Computed values

BaAuAs [P63/mmc], (10-12) surface
functional: r²SCAN
surface energy per unit area: 0.60 J/m^2

(0 0 1)-oriented orthorhombic Sc₄TeS₂ surface [Cmcm]
functional: r²SCAN
surface energy per unit area: 0.89 J/m^2